## clean (10-10)-oriented AlN surface, W atom (in C10H24N3W; bonded to 3 N, and to 3 N and Al of the surface) of reacted W(NtBu)2(NMe2)2 (split into C10H24N3W (on Al and N) and C2H6N (on Al)), θ = 0.59 nm⁻²
PBEsol ΔSCF on r²SCAN+rVV10 geometries results
remark: not checked against measurements; other products may be lower; less sure, as electrons probably drifted into a level that the hole pulls down; less sure for a transition metal in a compound
core-level W 4f7/2 binding-energy shift (relative to W bonded to 4 N in gaseous W(NtBu)2(NMe2)2): 0.81 eV